AgInTe<sub>2</sub> (space group Pna2<sub>1</sub>, No. 33); r2SCAN+rVV10; shortest Ag–Te bond length 2.77 Å; shortest In–Te bond length 2.79 Å